{"compound": "Ru(0001), with a quarter layer of O in hcp hollows (2×2)", "system": "surface Ru atom (bonded to H and 9 Ru; 1.2 Å below the adsorbate-free surface's top heavy atom) beside intact adsorbed Pt(MeCp)Me3, coverage 0.99 per nm²", "method": "RPBE ΔSCF on r²SCAN+rVV10 geometries", "remark": "its lab check passed, but had no case like this; partly dissociated, with a bond stretched by over 18%", "E_B(Ru 3d5/2) (E_F = 0, calibrated to one experimental line) [eV]": 279.63, "XPS chemical shift of Ru 3d5/2 from the substrate component [eV]": -0.37}
{"compound": "a-Ga-Zn-O (cation ratio Ga:Zn = 5:1)", "system": "O atom (neighbours Ga at 1.83 Å (which has 4 O), Ga at 1.88 Å (5 O), Zn at 2.04 Å (5 O), Ga at 2.13 Å (5 O)), defect-free, melt-quenched sample 6, broadened by 1 eV, energy scale aligned to the experimental peak of ZnO", "method": "r²SCAN with half a core hole", "remark": "not checked against measurements; a learned potential made the glass", "O K-edge XANES peak height (absolute cross section, peak 1 of 2) [Mb]": 1.29, "O K-edge XANES peak height (absolute cross section, 2nd of 2 peaks) [Mb]": 1.04}
{"compound": "pristine α-Al2O3(0001)", "system": "F atom (bonded to C, and to Al of the surface) of intact adsorbed CH2F2, at a coverage of 0.73/nm²", "method": "HSE06 ΔSCF on r²SCAN+rVV10 geometries", "remark": "not checked against measurements", "F 1s BE shift (reference: F attached to C in CH2F2 vapor) [eV]": 0.17}
{"compound": "a-In-Ga-O (cation ratio In:Ga = 1:1)", "system": "O atom (neighbours Ga at 1.91 Å (which has 4 O), Ga at 1.95 Å (4 O), Ga at 2.05 Å (5 O), Ga at 2.23 Å (5 O); 2.84 Å from the defect) at an O vacancy with one H 2.1 Å away (charge -1; as H on metal; the missing O was bonded to 3 Ga; the metals nearest to the vacant site are Ga at 1.7 Å, In at 1.7 Å, Ga at 2.7 Å, Ga at 3.3 Å and Ga at 3.4 Å)", "method": "HSE06 ΔSCF on r²SCAN geometries", "remark": "not checked against measurements; a learned potential made the glass; metals trap two of the electrons, and in HSE06 such forms are almost never as stable as charge +1; includes a lasting rearrangement of the glass; without the cell's charged background, about 0.2 eV higher per unit of positive charge", "O 1s core-level binding energy shift relative to the O average in the defect-free film [eV]": 1.27}
{"compound": "oxidation of the Si–Ge bond in Si(GeH3)3-GeH3 (a cluster model of SiGe) by aqueous H2O2 in the presence of F⁻", "system": "3 extra explicit H2O, preassociated etchant at 1 mol/L, multistep oxidation", "method": "ωB97M-V/C-PCM//B3LYP-D4", "remark": "this method missed its lab check; the change with temperature is unreliable; ωB97M-V's barriers for Ge and SiGe are far above those from measured etch rates", "log₁₀(k_TST/s⁻¹) per bond (80 °C, [preassociated etchant] = 1 M)": -3.8}
{"compound": "antiparallel bilayer CdBr2 with AbC AcB stacking", "system": "stacking sequence read from the bottom up, capital letters denote anions", "method": "rev-vdW-DF2 with spin-orbit coupling", "remark": "not checked against measurements", "electrostatic potential offset Δφ of the upper layer relative to the lower (averaged over atomic positions) [mV]": 3.5}
{"compound": "m-hafnium oxide", "system": "defect pair of hafnium-site zirconium and oxygen-site fluorine (Zr_Hf–F_O), charge-state-specific ground-state geometry", "method": "DD-r²SCAN", "remark": "not checked against measurements", "lowest eigenvalue of the elastic dipole tensor in charge state +1, with the Fermi level at the VBM (positive for lattice expansion) [eV]": -2.6, "intermediate principal value of the force dipole tensor (elastic dipole, positive for dilation of the crystal) in the +1 charge state, E_F at the valence band top [eV]": 1.7, "maximum eigenvalue of the elastic dipole tensor P_ij for q = +1 and E_F = E_VBM (positive = expansive) [eV]": 3.9}
{"compound": "free-standing 9-cation-layer film of hexagonal P-3m1 La2O3 with (11-20) faces", "system": "hkl relative to a 3.9 Å × 3.9 Å × 6.1 Å cell, unpassivated", "method": "r²SCAN+rVV10", "remark": "not checked against measurements", "mean bond distance from surface O to its 3 nearest-neighbor cations [Å]": 2.37, "average q_Bader of surface O bound to 3 cations [e]": -1.37, "mean bond distance from surface O to its 4 nearest-neighbor cations [Å]": 2.50, "average q_Bader of surface O bound to 4 cations [e]": -1.40}
{"compound": "bare MgO(100)", "system": "ordered monolayer of the carboxylic acid C11H5F17O2 (R-COOH → RCOO* + H*, R = 1H,1H,2H,2H-perfluorodecyl, H* on a surface anion)", "method": "optB88-vdW on rev-vdW-DF2 geometries", "remark": "this kind of calculation missed its lab check", "packing density with the lowest energy per molecule among 2.84, 3.25 and 3.79 [molecules/nm²]": 3.79}
{"compound": "interstitial H in amorphous In-Zn oxide (In:Zn = 5:1)", "system": "174-atom sample no. 3", "method": "r²SCAN + transition-state theory", "remark": "a learned potential made the glass; not checked against measurements", "proton-to-deuteron diffusion coefficient ratio at 100 °C": 3.7, "proton-to-deuteron diffusion coefficient ratio at 200 °C": 2.5, "proton-to-deuteron diffusion coefficient ratio at 400 °C": 1.8}
{"compound": "titanium", "space_group": "P6_3/mmc", "system": "beryllium diffusion by exchange with a vacancy, substituting for Ti, as a complex with a vacant Ti site", "method": "optB86b-vdW on r²SCAN geometries", "remark": "the same calculation in r2SCAN missed its lab check on differences between solutes", "activation energy for diffusion including vacancy formation, thermal equilibrium vacancies [eV]": 3.11, "E_a for diffusion at constant c_v [eV]": 0.93}
{"compound": "regular near-interface C-C bond in SiO2/polar-face 4H-SiC (model 4)", "system": "1.1 Å into the 4H-SiC from interface 1, the Si face, (0001), of 4H-SiC against SiO2, total charge 0, reaction: C-C + H2S → C-SH + H-C", "method": "RPBE", "remark": "one path at one site in one model; an end point may not be fully relaxed; more than one step, with one saddle converged; not checked against measurements", "E_a,fwd [eV]": 2.93}
{"compound": "diamond cubic silicon", "system": "defect pair of substitutional tellurium and substitutional platinum (Te_Si–Pt_Si), total magnetization (μB): 1 for q = +1, 0 for q = 0", "method": "HISS", "remark": "the spin is unsure; such values missed their lab check", "emission FWHM at 0 K for electron capture in charge state +1 [eV]": 0.11, "emission FWHM at 0 K for hole capture in charge state 0 [eV]": 0.13}
{"compound": "niobium disilicide", "space_group": "P6_222", "system": "cleavage along the (0001) plane, C40-type, cleavage between two mixed Nb–Si planes spaced 2.19 Å apart", "method": "r2SCAN", "remark": "r2SCAN probably overstates the clean faces' magnetism", "rigid decohesion energy at an opening of 1.05 Å [J m-2]": 3.119, "rigid decohesion energy at an opening of 1.4 Å [J m-2]": 3.883, "rigid decohesion energy at an opening of 1.9 Å [J m-2]": 4.480, "rigid decohesion energy at an opening of 2.6 Å [J m-2]": 4.758, "rigid decohesion energy at an opening of 3.6 Å [J m-2]": 4.869, "decohesion energy for complete rigid separation [J m-2]": 4.914}
{"compound": "a-InGaZnO4 (cooling rate 270 K/ps)", "system": "O atom (neighbours Ga at 1.85 Å (which has 4 O), Ga at 1.85 Å (4 O), In at 2.26 Å (5 O); 2.37 Å from the defect) at an O vacancy (charge +2; the missing O was bonded to 2 Ga and 1 Zn; nearest metals Ga at 2.1 Å, Ga at 2.7 Å, Zn at 2.7 Å, Ga at 3.4 Å and Zn at 3.9 Å), broadening of 1 eV, energy axis shifted so the ZnO peak matches experiment", "method": "LAK with a full core hole on r²SCAN geometries", "remark": "such values missed their lab check; a learned potential made the glass", "O K-edge onset energy (σ = 0.25 Mb) [eV]": 532.27, "O K-edge absorption centroid position in the 528–548 eV window [eV]": 538.48, "O K-edge NEXAFS peak position (1st of 2) [eV]": 534.0, "O K-edge NEXAFS peak energy (2nd peak out of 2) [eV]": 539.1}
{"compound": "clean Si(001)-(2×1) whose top two atomic layers are Ge", "system": "neutral N atom on Si's site, in-plane supercell area 2.36 nm²", "method": "RPBE//r²SCAN+rVV10", "remark": "r2SCAN+rVV10 missed its lab check; includes a rearrangement of the surface", "energy change on moving the atom from the ninth to the third layer, beneath a dimer row [eV]": -1.06, "segregation energy to the 4th atomic layer from the 9th, between the dimer rows (negative = energetically favored) [eV]": -0.23, "segregation energy from layer 9 to layer 4 (beneath a dimer row), negative if favorable [eV]": -1.12, "segregation energy from layer 9 to layer 6, negative if favorable [eV]": -0.06}
{"compound": "layered hexagonal (held flat) Al0.67Sc0.33N with Y on 16.7% of the cation sites", "system": "clamped to the wurtzite phase's (0001) plane at +3% biaxial strain, one quasi-random Al24Sc16Y8N48 cell", "method": "r2SCAN", "remark": "not checked against measurements", "a-axis lattice parameter [Å]": 3.506, "cell length c [Å]": 4.532}
{"compound": "a-Si3N4 with NH2 and NH surface densities of 4.3 and 4.3 nm⁻²", "system": "band of the symmetric C-H stretch of CH3 bonded to Si (3 modes per cell) at the reacting site after the step N-H* + SiMe3(NMe2) → N-SiMe3* + HNMe2, 1.2 nm² per periodic cell", "method": "PBEsol", "remark": "not checked against measurements; one small patch, and a learned potential made the glass; the product may have lower forms; rough, from few k-points", "per-cell infrared absorption intensity summed over x and y in the surface plane [km/mol]": 58}
{"compound": "Pd_5 cluster on the clean GaAs(110) surface", "system": "prior to any reaction with the substrate", "method": "r²SCAN+rVV10", "remark": "this method missed its lab check; an atom lies within the surface; a larger cell may hold a lower, longer shape; rests on an intact structure that is metastable against reacting with the surface; the flat form isn't level", "energy of the heaped or upright form relative to the flat-lying form [eV]": -0.06}
{"compound": "Au_i in amorphous Ru72B28", "system": "initially placed in the largest voids and relaxed, averaged over sites", "method": "RPBE on r²SCAN geometries", "remark": "not checked against measurements; a learned potential made the glass", "E_sol vs. bulk Au [eV]": 1.82}
{"compound": "one P atom on freestanding h-BN monolayer with a 4-atom nanopore (one N and its 3 nearest neighbours missing)", "system": "at the deepest site", "method": "r²SCAN+rVV10", "remark": "bonds of the sheet break open", "perpendicular distance to the sheet mid-plane [Å]": 0.01, "P Bader charge [e]": 1.97, "local moment of P in the PAW sphere [μB]": 0.02, "distance from the guest P to the nearest N atom in the sheet [Å]": 1.62, "maximum displacement magnitude u_max among sheet atoms [Å]": 0.51, "total m_spin [μB]": 1}
{"compound": "α-cristobalite SiO2(101) surface with 4.9 single silanols/nm²", "system": "etch step (*CH2)2(*O)SiF + H(g) → (*CH2)2SiF• + *OH (H• breaking the Si-O back bond, from the O side; CH2 in place of two of the site's O neighbours), A_cell = 1.63 nm²", "method": "transition-state theory on HSE06-D3(BJ)//r²SCAN+rVV10", "remark": "this method missed its lab check on barriers; a lower path may exist; semilocal DFT tends to lower or remove radicals' barriers", "log10 of the forward rate per vacant site (s⁻¹) from the gas at a reactant partial pressure of 1 Torr and 25 °C": -25.6, "log10 of the forward rate per vacant site (s⁻¹) from the gas at a reactant partial pressure of 1 Torr and 250 °C": -12.3, "log10 of the forward rate per vacant site (s⁻¹) from the gas at a reactant partial pressure of 1 Torr and 600 °C": -5.3}
{"compound": "RhCl2* → RhCl* + Cl* on I-precovered Al/Rh-terminated RhAl(110) (4.9 I/nm²)", "system": "slab cell with a surface area of 1.01 nm²", "method": "optB88-vdW//rev-vdW-DF2", "remark": "this method puts whole depositions too far uphill", "ΔE_rxn (species adsorbed separately) [eV]": -0.48}
{"compound": "gaseous MoO2H(iPr-amd)", "system": "name: (N,N'-diisopropylacetamidinato)hydridodioxomolybdenum", "method": "ωB97M-V//ωB97X-D3(BJ)", "N 2p character of the orbital vacated on vertical ionization [%]": 81, "C 2p character of the orbital vacated on vertical ionization [%]": 9, "RMS radius of the orbital vacated by vertical ionization [Å]": 1.9}